{"formula": "cubic KNa2As (potassium sodium arsenide)", "sg": "Fm-3m, No. 225", "xc": "a fit to the RPA's screening (on r²SCAN's bands)", "screening parameter μ [Å⁻¹]": 1.08}